According to r²SCAN+rVV10, the reaction Ru(acac)3 → C15H20O6Ru* + H* (by C-H scission; Ru(acac)3 = tris(acetylacetonato)ruthenium) at a full inhibitor layer of butanethiol (bound by BuSH → C4H9S* + ½ H2; 5.7 per nm²), less one molecule per cell, on clean ruthenium (0001) surface (simulation cell cross-section 1.57 nm²) has a q_Bader of the reacting Ru atom at the transition state of 0.00 e, a q_Bader of the reacting C atom at the transition state of -0.11 e and a q_Bader of the reacting H atom at the transition state of -0.07 e.